| Formula | Symmetry | Case | Functional | Remark | Work function Φ [eV] |
|---|---|---|---|---|---|
| Sc$_{2}$O | I4$_{1}$/amd, #141 | (100) facet, 10.9 Å film | r2SCAN+D3(BJ)-ATM | - | 2.62 |
| MoRu$_{2}$Ni$_{2}$ | I4mm, #107 | (110) facet, 3.7 Å film | hybrid DFT (HSE06) | - | 4.66 |
| TiTaFeCo | F$\bar{4}$3m, #216 | (110) facet, 4.2 Å film | r2SCAN+rVV10 | doubtful | 4.36 |
| CaPd$_{2}$Sn | - | film, in (001) orientation,, about 11 Å thick (on the ordered crystal's own axes), with Mg for the outermost Ca | hybrid DFT (HSE06) | - | 3.98 |
| Co$_{2}$GaGe | Fm$\bar{3}$m, #225 | (110) facet, 6.1 Å film | HSE12s | doubtful: the cells may be in different spin or electronic states, so their differences needn't come from the stated change | 4.16 |
| Sc$_{3}$SiSe | P2$_{1}$/m, #11 | (001) facet, 15.1 Å film | DFT-LDA | - | 3.41 |
| HfTa$_{4}$Nb$_{5}$ | P4/mmm, #123 | (101) facet, 6.4 Å film | DFT (PBEsol) | - | 3.90 |
| MnCo$_{5}$ | P4/mmm, #123 | (110) facet, 3.4 Å film | HSE03 | doubtful | 3.96 |
| Y$_{6}$In$_{2}$C | Fm$\bar{3}$m, #225 | (111) facet, 22.4 Å film | DFT (PBEsol) | - | 3.59 |
| In$_{6}$AsSb$_{5}$ | Amm2, #38 | (110) facet, 8.4 Å film | DFT (PBEsol) | - | 4.20 |
| RhNiCu$_{2}$ | R$\bar{3}$m, #166 | (11$\bar{2}$0) facet, 5.1 Å film | hybrid DFT (HSE06) | - | 4.17 |
| HfNbTi$_{3}$C$_{5}$ | I4mm, #107 | (110) facet, 4.4 Å film | DFT (PBEsol) | - | 3.66 |